When Y2Zn15Ga2 [R-3m] is calculated with r²SCAN, at 300 K with vibrations, the V(300 K) from r2SCAN with phonon contributions is 15.95 Å3/atom.
When Hg3V2O8 [Cmce] is calculated with HSE06, the frequency of the highest optical mode at Γ calculated with the HSE06 hybrid functional, neglecting LO–TO splitting is 936 cm-1, the dS/dΩ of the strongest Raman line with ω > 50 cm⁻¹ (HSE06) is 199.9 10⁻⁹ per cm and steradian, the HSE06-calculated total Raman efficiency S_tot for shifts above 50 cm⁻¹ without LO lines is 928.2 10⁻⁹ per cm and steradian and the integrated intensity of the strongest Raman mode normalized to the total spectral area, calculated with HSE06 is 22 %.
We ran r2SCAN on Ba3La4O9 [R3] and found that its net magnetization is 0.0 μ_B/atom.
When the (0001) surface plane of PbNi2InO6 [R3] is calculated with r2SCAN, the surface energy is 1.2 J/m2.
When TbBiSe3 [R3m] is calculated with full matrix elements in PBEsol, on HSE06's bands, the electron mobility calculated with full electron–phonon matrix elements is 100 cm² V⁻¹ s⁻¹.
When Sc4GaS3 [I4/mmm] is calculated with r2SCAN, the shear modulus μ is 63 GPa and the modulus of elasticity is 154 GPa.
When AgZn2InSe4 [I-42m] (temperature: 300) is calculated with Boltzmann equation in r²SCAN, the isotropic average of the lattice thermal conductivity tensor at 300 K (Boltzmann transport, r2SCAN meta-GGA) is 2.58 W/m·K, the lowest principal lattice thermal conductivity at 300 K from the phonon Boltzmann equation with r2SCAN force constants is 2.36 W/m·K, the r2SCAN Boltzmann-transport lattice thermal conductivity anisotropy (highest/lowest direction) at 300 K is 1.14, the mean phonon Γ/ω at 300 K (r2SCAN BTE) is 2.59 % and the coherence fraction κC/(κP + κC) at 300 K from r2SCAN BTE calculations is 4.50 %.
We ran PBEsol on Mg2Ni3Sn2 [R3m] and found that its net magnetization is 0.0 μ_B/atom.
We ran HSE06 on SrZn2O3 [Cmc2_1] and found that its theoretical Eg is 3.3 eV.
We ran r2SCAN on the (211) surface plane of L12 YAl3 and found that its surface energy is 1.1 J/m2.
We ran r2SCAN on BaY2F8 [C2/m] and found that its κL along the highest-κ direction at 300 K (r2SCAN, BTE) is 3.39 W/m·K.
When NiRu3Al4 [Pmmm] is calculated with r2SCAN, the E_f is -0.8 eV/atom.
When the (21-31) surface plane of Sc6SbO12 [R-3] is calculated with r2SCAN, the E_vac − E_VBM is 6.4 eV.
When Pt4Cu5Al [P-1] is calculated with r2SCAN, the transport spin polarisation Pt (negative for minority spin) is 0.00 %, the smallest unscreened plasma frequency for any polarisation direction is 5.20 eV, the ħω_p (largest principal component) is 6.38 eV, the ρλ product is 11.3 10⁻¹⁶ Ω m², the (ρλ)_min (best transport axis) is 9.6 10⁻¹⁶ Ω m² and the resistivity scaling figure of merit ρ0 × λ (worst axis) is 13.0 10⁻¹⁶ Ω m².
When SrNi4O8 [R-3m] is calculated with r²SCANh, the net magnetization is 0.0 μ_B/atom.
We ran r²SCAN, harmonic on Nb2Sn [I4/mmm] and found that its min ω_opt(Γ) (r2SCAN, < 0 if imaginary) is 164 cm-1, its ω_max(Γ) (r2SCAN, no LO-TO splitting) is 219 cm-1, its r2SCAN minimum phonon frequency ω_min over cell-doubling modes (< 0 if imaginary) is 93 cm-1, its r2SCAN most negative phonon frequency (0 if no imaginary modes) is 0 cm-1, its maximum phonon wavenumber at the r2SCAN level is 242 cm-1 and its average phonon frequency (r2SCAN) is 165 cm-1.
We ran r2SCAN on lapieite (CuNiSbS3) and found that its κL along the highest-κ direction at 300 K (r2SCAN, BTE) is 3.85 W/m·K.
We ran r2SCAN on the (101) surface plane of Tc5Si3 [I4/mcm] and found that its vacuum work function is 4.8 eV.
We ran PBE0 on K2Cd2Ge2O7 [C222_1] and found that its ε_inf is 2.86, its frequency of the softest optical mode at the Brillouin-zone center is 39 cm-1 and its top of the phonon spectrum at Γ with the LO–TO correction applied is 857 cm-1.
We ran HSE06 on Zn4(P2S6)3 [C2/m] and found that its theoretical Eg^dir is 2.82 eV.
When the (011) surface plane of Cd2P2O7 [P-1] is calculated with r²SCAN+rVV10, the surface energy is 0.6 J/m2.
When MnFe4Ga [P-1] (gap: HSE06, wavelength: 193, period: 100, width: 30, height: 150) is calculated with an index that was given by hand (remark: with an index that was given by hand), the extinction ratio of the wire grid at 193 nm is 15.5 dB, the transmittance of the wire-grid polariser at a wavelength of 193 nm is 27 %, the real part of the film's complex refractive index at 193 nm is 1.31 and the k_film(193 nm) is 1.93.
We ran r²SCAN+U on AgFeV2O7 [P-1] and found that its density ρ is 4.42 g/cm³ and its energy above the lowest-energy combination of other phases is -3 meV per atom.
We ran strained cells' levels (r²SCAN, without spin-orbit coupling) on CuCd2AlS4 [I-4] (temperature: 600, bands: hse06, carriers: holes, doping: 19) and found that its valence-band deformation potential is 0.6 eV.